monoclinic copper tin oxide CuSnO₂ (space group C2/m, no. 12), (010) biaxial strain, ε∥ = -4.5%, ε⊥ = 0 by HSE06+D3(BJ) => magnetic moment 0.0 μ_B/atom
tetragonal intermetallic Mn₃CoGa₄ (space group P4/mmm, no. 123) by AM05 => magnetic moment 0.9 μ_B/atom